Al2Si34C35O (space group No. 38)
functional: HSEsol
energy of formation: -0.35 eV per atom

BeSi3As2 (space group No. 119), (114) surface
functional: r²SCAN
surface energy: 1.23 J/m²

W2Ta2Hf5C9 (space group No. 164)
functional: r²SCAN
shear modulus: 216 GPa
Young's modulus: 523 GPa

Cu2Sb (space group P4/nmm)
functional: r²SCAN
bulk modulus: 102 GPa